Simulation summary

fluorite CaF2, point defect O_F
functional: DD-RSH-CAM
nearest-neighbor O-F distance (charge state +3): 1.33 Å
off-center displacement of O (charge state +3): 0.09 Å
nearest-neighbor O-F distance (charge state +2): 1.32 Å
off-center displacement of O (charge state +2): 0.14 Å
nearest-neighbor O-F distance (charge state +1): 2.44 Å
off-center displacement of O (charge state +1): 0.01 Å